Computed values

At the rev-vdW-DF2 level, SiH3OH(a) → SiH2OH(a) + H(a) on the Mo(321) facet (remark: not checked against measurements) shows a reaction energy for separately adsorbed reactants and products of -1.01 eV.

According to r²SCAN+rVV10//rev-vdW-DF2, the reaction Ru(C2H5)(Cp)* → Ru(Cp)* + C2H5* on Ru(10-11) (remark: this method puts whole depositions too far uphill) has a reaction energy for separately adsorbed reactants and products of -0.47 eV.